| Crystal | Symmetry | Case | Functional | Remark | Result |
|---|---|---|---|---|---|
| H2O adsorbed on the Mo(110) surface with 2.3 preadsorbed EtCp ligands per nm² | - | 1.75 nm² cell | rev-vdW-DF2 | - | shortest O-Mo distance (adsorbate O, surface Mo) 2.39 Å; longest intra-adsorbate O-H bond length 1.00 Å |
| alpha-alumina | R-3c | pair made of C incorporated on the Al sublattice and Ca incorporated on the Al sublattice, charge +1, spin 1/2, about C1 symmetry | PBEsol on HSE06 geometries | a lower, rearranged state exists | sum of Al atomic spin populations 0.00 electrons; sum of C atomic spin populations 0.00 electrons; sum of Ca atomic spin populations 0.01 electrons; sum of O atomic spin populations 0.98 electrons |
| amorphous SiO2 with 4.1 F per nm² | - | ligand transfer F* + In(CH3)3 → CH3* + InF(CH3)2, which hands CH3 to a top Si atom (originally bonded to 3 O and 1 F), 1.45 nm² cell | r2SCAN+rVV10 | one patch of a glass that a learned potential made; the surface is metastable, as it has a lower form | Bader charge of the reacting Si at the TS 3.31 e; Bader charge of the reacting F at the TS -0.88 e; Bader charge of the reacting In at the TS 1.34 e; Bader charge of the reacting C at the TS -0.59 e |
| O vacancy near the interface of ZrO2 on SiO2 on Si(001) | - | 2.7 Å into the amorphous SiO2 from interface 3, the second interface of SiO2 with ZrO2, at a site bonded to 1 Si + 1 Zr | TASK | one site in one model; includes a wider rearrangement of the stack; the same calculation in HSE06 missed its lab check | effective electron correlation energy, U_eff, of the defect in charge state +1 0.13 eV |
| 2H-aluminum nitride | - | pair made of Hf incorporated on the Al sublattice and Si incorporated on the Al sublattice, in its lowest form at each charge | DFT-HSE06 | not checked against measurements | V_rel (q = 0) 7.8 Å^3; dE_f/dε for biaxial strain in the (001) plane, tension positive, q = 0 -138 meV/%; rate of change of the formation energy with uniaxial-stress tensile strain along [100], q = 0, lowest value over orientations -75 meV/%; rate of change of the formation energy with uniaxial-stress tensile strain along [100], q = 0, highest value over orientations -17 meV/% |
| monoclinic HfO2 | P21/c | C on O's site next to W on Hf's site, in its lowest form at each charge | DFT-HSE06 | its two charges lie on unlike sites or axes; not checked against measurements | (0/1−) thermodynamic transition level above the valence band edge 4.20 eV; pressure coefficient of the energy separation from the VBM up to the (0/-1) level 21 meV/GPa; pressure coefficient of the energy separation from the (0/-1) level up to the CBM -21 meV/GPa |
| dissociation of adsorbed RuOF4 into adsorbed RuF4 and O on Zn-precovered Ru(0001) (15.7 Zn atoms per nm²) | - | 1.02 nm² cell | rev-vdW-DF2 | this method missed its lab check on clean surfaces' barriers; the barrier may be far too high, as the path may not begin at the reactant's lowest pose | E_a,app (from the gas-phase reactant) -2.36 eV |
| Si(100)-(2×1), with one H on each dimer atom | - | reaction Si-H* + BCl3 → Si-Cl* + BHCl2 (ligand's swap with surface hydrogen), 1.18 nm² cell | r2SCAN+rVV10 | - | saddle-point distance R(Si···Cl) of the bond formed in the reaction 2.67 Å; saddle-point distance R(B···H) of the bond formed in the reaction 1.28 Å; saddle-point distance R(Si···H) of the bond broken in the reaction 1.73 Å; saddle-point distance R(B···Cl) of the bond broken in the reaction 1.89 Å |
| hexagonal lanthanum oxide | P-3m1 | pair made of Y incorporated on the La sublattice and Y incorporated on the La sublattice, charge -1, spin 1/2, about C1 symmetry, nucleus: La with 7 O at 2.31 to 2.77 Å, 6.65 Å from the atom with the most spin | PBEsol on HSE06 geometries | the defect's images may have set the spin's place | Voronoi atomic spin population ρ 0.008 electrons |
| reaction Ir(EtCp)(cod)* → Ir(cyclo[C(CHCH3)CHCHCHCH])(cod)* + H* on Ir(211) precovered with 7.7 O per nm² | - | 1.82 nm² cell, cod: 1,5-cyclooctadiene | RPBE//rev-vdW-DF2 | the clean surface was searched harder than the layer; it binds differently on the clean surface | coverage-induced shift of the transition-state energy from its clean-surface value, both relative to the gas phase 0.72 eV |
| gaseous SiS2 | - | name: silicon disulfide | binary-encounter-Bethe (BEB) theory on G0W0 levels//ωB97X-D3(BJ) | not checked against measurements | electron energy at the ionization cross section maximum 58 eV |
| first intermediate in the aqueous cleavage of the Si-O bond of SiF3-OTi(OH)3 (a cluster model of a silicate of Ti) by water (helped by H3PO4) | - | 3 further explicit waters, etchant at 1 mol/L, associative path; at this point: adduct | ωB97M-V/SMD//B3LYP-D4 | - | Si(central)–O(leaving) Wiberg index 0.73; IAO charge on the central Si atom 2.03 e; IAO charge q(O) of the leaving atom -0.84 e |
| B-decorated Σ17 [001](530) symmetric tilt GB of bcc-W | - | 1.14 solute atoms per nm² | RPBE | the same calculation in r2SCAN missed its lab check | segregation energy at the most stable site, relative to the most stable site in bulk W (negative = bound) -3.60 eV |
| gas-phase ligand exchange Co(acac)2 + AlH(CH3)2 → CoH(acac) + Al(acac)(CH3)2 | - | acac: acetylacetonate | transition-state theory with Eckart tunneling on PBE0-D3(BJ)//ωB97X-D3(BJ) | not checked against measurements; in ωB97M-V at 300 °C it's limited by collisions, so only an upper bound; overstated, as the saddle lies below the reactants | log10(k_∞/cm³ molecule⁻¹ s⁻¹) at 100 °C -9.5; log10(k_∞/cm³ molecule⁻¹ s⁻¹) at 200 °C -9.4; log10(k_∞/cm³ molecule⁻¹ s⁻¹) at 300 °C -9.4; log10(k_∞/cm³ molecule⁻¹ s⁻¹) at 400 °C -9.7 |
| hydroxylated monoclinic ZrO2(-111) carrying 2.3 on-top (terminal) OH, 2.3 bridging OH and 2.3 H2O per square nanometre | - | etch step HF(g) → F (on 1 Zr) + H (on 1 O) (HF splitting its H-F bond, starting over Zr and O), 1.33 nm² cell | rev-vdW-DF2//r2SCAN+rVV10 | not checked against measurements | E(TS) − E(adsorbed reactants) 0.06 eV; saddle-point energy relative to the separated-reactant asymptote -0.66 eV; activation energy of the reverse reaction 0.72 eV |
| interstitial H near the interfaces of the HfO2/SiO2 stack on Si(110) | - | 0.1 Å into the Si from interface 1, the upper (110) face of Si against SiO2, bonded to 1 O at charge +1, bonded to 1 Si at charge -1 | DFT-HSE06 | one site in one model; shallow levels aren't counted; its depth differs with its charge | stable charge state at the Si VBM 1 e; stable charge state with the Fermi level at the conduction band minimum of Si -1 e |
| non-crystalline Si3N4 with surface concentrations [NH2] = 4.3 nm⁻² and [NH] = 4.3 nm⁻² | - | etch step (*N)2(*NH)Si(NH2) + HCl(g) → (*N)2(*NH)SiCl + NH3(g) (HCl replacing NH2), at the Si that starts bonded to N at 1.71, N at 1.71, N at 1.81 and N at 1.85 Å, whose 1.71 Å bond breaks, 1.16 nm² cell | transition-state theory on r2SCAN+rVV10 | this method missed its lab check on barriers; a higher saddle may lie on the way; its edge-sharing tetrahedra may be unusually reactive; one patch of a glass that a learned potential made; one site of one small amorphous model; the saddle covers only a later part of the step; the surface is metastable, as it has a lower form | decadic logarithm of the barrier-crossing frequency per vacant site in s⁻¹ from the gas at 1 Torr and 250 °C -3.5; decadic logarithm of the barrier-crossing frequency per vacant site in s⁻¹ from the gas at 1 Torr and 600 °C -1.2 |
| gas-phase protolysis MoO2(acac)2 + HCOOH → MoO2(HCOO)(acac) + Hacac | - | Hacac: acetylacetone (enol), acac: acetylacetonate | transition-state theory with Eckart tunneling on ωB97M-V//ωB97X-D3(BJ) | this method missed its lab check on rates; overstated, as the saddle lies below the reactants | log10 P_rxn (per collision, T = 100 °C, high-pressure limit) -4.8; log10 P_rxn (per collision, T = 200 °C, high-pressure limit) -5.0; log10 P_rxn (per collision, T = 300 °C, high-pressure limit) -5.1; log10 P_rxn (per collision, T = 400 °C, high-pressure limit) -5.2 |
| SiBrCl surface species on tetragonal MoSi2(110) with Mo and Si in the outermost layer | - | - | rev-vdW-DF2 | some starts fell apart, so it may be short-lived | net charge of the adsorbed species by Bader analysis -0.52 e; ΔΦ upon adsorption (1 adsorbate per 1.25 nm²) 0.33 eV; highest adsorbate normal-mode frequency (harmonic approximation) 522 cm-1 |
| rutile SnO2 | P42/mnm | Co on Sn's site, charge 0, spin 1/2, about D2h symmetry, nucleus: Sn with 6 O at 2.06 to 2.09 Å, 3.68 Å from the atom with the most spin, mean of 4 alike | r2SCAN on HSE06 geometries | - | Voronoi atomic spin population ρ 0.000 electrons |
| (-111)-oriented HfF4 surface | - | reaction HfCl4* → Hf vacancy + HfCl4(g) at a top Hf atom (originally bonded to 6 F), 1.78 nm² cell | HSE06-D3(BJ)//r2SCAN+rVV10 | not checked against measurements; a state may be metastable | desorption energy of the volatile etch product 1.89 eV |
| HfCp(NMe2)3 adsorbed on Ge(100)-(2×1), with one OH and one H on each dimer, and every OH on the same side of the row | - | coverage 0.78 per nm², intact | ωB97M-V//r2SCAN+rVV10 | not checked against measurements; partly dissociated, with a bond stretched by over 18%; at best metastable, as a reacted form is lower in r2SCAN+rVV10 | binding energy to the surface (negative if bound) -1.15 eV |
| bare β-Ga2O3(010) | - | ligand transfer O* + NbCl5 → O-NbCl4* + Cl*, which hands Cl to a top Ga atom (originally bonded to 3 O), 1.37 nm² cell | rev-vdW-DF2//r2SCAN+rVV10 | not checked against measurements; a barrierless path may exist; a higher saddle may lie on the way; includes a rearrangement of the surface; the surface is metastable, as it has a lower form | E_a,rev 0.79 eV |